First-principles data

MgZnTi2O6 (R3) | rigid-ion Morse (force field) | cell volume per atom 10.5 Å3/atom
Lu4IrCuZn2 (R-3m) | DFT-PBEsol | cell volume per atom 19.2 Å3/atom
TaNb5O15 (P1) | DFT-r2SCAN | cell volume per atom 12.8 Å3/atom
TiNbSi4 (F222) | DFT-PBEsol | cell volume per atom 14.1 Å3/atom